First-principles data

| compound | symmetry | system | observed | theory | remark | result |
|---|---|---|---|---|---|---|
| Sb2Ge3O9 | P63/m, No. 176 | ultrathin sheet, number of layers: 1 | - | MACE-MPA-0+D3(BJ) (machine-learned potential) | - | ΔE_f -1.60 eV per atom |
| ZrSiC2 | P63mc, No. 186 | - | - | DFT (PBEsol) | - | a 3.286 angstrom; c-axis lattice parameter 11.24 angstrom; density ρ 4.531 g cm⁻³; mean nearest-neighbor separation 1.971 angstrom; shortest interatomic distance 1.898 angstrom |
| Sr3Sn2O7 | Cmcm, No. 63 | - | - | MACE-MPA-0 (machine-learned potential) | - | ΔE_f -2.47 eV per atom |
| ordered Hf0.5Zr0.5O2 | C2/m, No. 12 | antimony replacing zirconium, 16.7% Sb doping | - | DFT (PBE) | - | a 11.47 angstrom; cell parameter along the b axis 4.032 angstrom; c-axis lattice parameter 8.064 angstrom; ⟨d_NN⟩ (dopant site, 6-fold coordination) 2.144 angstrom; volumetric strain based on volume per atom 0.667 % |
| ZrSe2 | Pca21, No. 29 | - | ZrSe2 (P-3m1): optical gap = 1.2 eV (nominal composition, actually Se-deficient, optical measurements) | DFT (PBEsol) | - | calculated largest spacing between adjacent energy levels near the Fermi level 0.464 eV; calculated gap between the highest occupied and lowest unoccupied levels 0.464 eV |
| Sb2Te3 | R-3m | sheet, 1 layer | bulk Sb2Te3 (R-3m): band gap = 0.3 eV (300 K) | rSCAN | - | calculated electronic band gap 0.95 eV |
| zinc-blende BeS | F-43m | - | band gap = 5.5 eV | optB88-vdW | - | calculated electronic band gap 3.24 eV |
| ordered Ta0.5Nb1.5O5 | Pm, No. 6 | - | - | MACE-MPA-0 (machine-learned potential) | - | V/N 17.7 Å³/atom |
| ordered Ba0.5Sr0.5TaNO2 | I-42m, No. 121 | - | - | DFT (PBEsol) | doubtful: the cell and its end members may not have kept one structure | mixing energy relative to SrTaNO2 and BaTaNO2 in the I4/mcm structure 14.97 meV atom⁻¹ |
| ordered Ga0.6Al0.4As(100) surface | Imm2, No. 44 | 8.1 Å thick | - | DFT (LDA) | doubtful: it includes the strain energy of another functional's geometry | surface energy γ 0.86 J m-2 |
| willemite-II Si3N4 | - | carbon replacing nitrogen, 12.5% C doping | undoped Si3N4 (amorphous): band gap = 5.0 eV (approximate value) | revPBE | - | calculated largest spacing between adjacent energy levels near the Fermi level 2.648 eV; calculated gap between the highest occupied and lowest unoccupied levels 0.000 eV |
| ordered NbAs0.5P0.5(010) surface | Imm2, No. 44 | 8.5 Å thick | - | DFT (PBEsol) | - | surface energy γ 2.79 J m-2 |
| MoN(110) surface | I4/mmm, No. 139 | 4.0 Å thick | - | DFT (PBEsol) | - | surface energy γ 1.70 J m-2 |
| CsRbSiBrI5(010) surface | Imm2, No. 44 | 4.0 Å thick | - | HSE06@PBE | - | ionization energy 6.09 eV |
| BeOs2Si | Fm-3m | - | - | DFT (PBEsol) | - | density of states within about 0.2 eV of the Fermi energy 0.515 states/eV per atom; average Fermi velocity 7.855 10⁵ m/s |
| MnSe | - | film, in (001) orientation,, ~8 Å thick, outermost Mn replaced by Zn | - | DFT (PBEsol) | - | density of states within about 0.2 eV of the Fermi energy 0.372 states/eV per atom; near-E_F spin polarization 35.23 %; largest local magnetic moment (spin contribution) 3.993 μB |
| C54 TiGe2(010) surface | - | 10.8 Å thick | - | PBE+rVV10L | - | density of states within about 0.2 eV of the Fermi energy 0.530 states/eV per atom |
| AlB2-type TiB2 | - | neutral vacancy on the titanium sublattice, periodic cell with 24 atoms | - | vdW-DF-C09 | - | density of states within about 0.4 eV of the Fermi energy 0.195 states/eV per atom |
| MoPb2 | P6422 | - | - | MACE-MPA-0 (machine-learned potential) | - | V/N 22.6 Å³/atom |
| Li6La2C2SeS | Cm | - | - | DFT (PBE) | - | density ρ 4.071 g cm⁻³; mean nearest-neighbor separation 2.373 angstrom; a 15.12 angstrom; cell parameter along the b axis 3.988 angstrom; c-axis lattice parameter 6.912 angstrom; conventional unit-cell parameter β 117.2 ° |
| GeSiO4 | Cmmm | Ag substituting for Si, 1 in 4 | - | DFT (PBEsol) | - | substitution energy E_sub 9.74 eV |
| BiSbI6 | R3, No. 146 | ultrathin sheet, number of layers: 1 | - | HSE06@PBE | - | ionization energy 6.59 eV |
| ZrSe3 | P21/m | sheet, 2 layers | - | PBE+D3(BJ) | - | E_vac − E_F 5.14 eV |
| PbSe | Cmcm, No. 63 | - | PbSe (Fm-3m): density = 8.15 g/cm³ (300 K) | rev-vdW-DF2 | - | a 4.282 angstrom; cell parameter along the b axis 12.01 angstrom; c-axis lattice parameter 4.469 angstrom; density ρ 8.270 g cm⁻³; mean nearest-neighbor separation 2.841 angstrom; mean layer spacing 6.005 angstrom |